Simulation summary

Formula  Symmetry  System  experiment  Theory  Computed bandgap [eV]
Mg2CdZnO4  R3m  +3% uniaxial strain along [0001], other dimensions held  -  HSE06 hybrid DFT  2.82
rhombohedral Ge2TiNbO6  No. 146  -  -  PBEsol+DMFT  0.00
orthorhombic BePbS2  No. 26  -  -  B1WC  1.74
δ-WN  -  +2% (10-10) biaxial strain  -  DFT (PBEsol)  0.00
monoclinic Ag2MgSiS3Se  No. 8  -  -  DSH  2.71
TiVCSi  P-3m1  -  -  HISS  0.00
orthorhombic Ti2Cr  No. 63  external pressure of 4 GPa  -  HSE06 hybrid DFT  0.00
trigonal Mg2Cd4S3Se3  No. 156  -  -  HSE06 hybrid DFT  2.05
Cs2PuBr5Cl  Cm  -  -  HSE06 hybrid DFT  2.39
Mo4AlPt3  Amm2  -  -  HSE06 hybrid DFT  0.00
rhombohedral ScTiP2  No. 166  external pressure of 5 GPa  -  HSE06 hybrid DFT  0.00
chalcopyrite BeSiAs2  I-42d  -  -  DFT (PBEsol)  0.90
CuAu-ordered CuInS2  P-4m2  -1.5% biaxial strain in the (110) plane  unstrained CuInS2 (I-42d): band gap = 1.57 eV  HSE06 hybrid DFT  1.17
SrMgAu2Ge2  P-3m1  -  -  DFT (PBEsol)  0.00
AgNi4Sn  F-43m  -  -  r2SCAN meta-GGA  0.00
triclinic RbSnScF6  No. 1  -  -  RS-DDH  7.72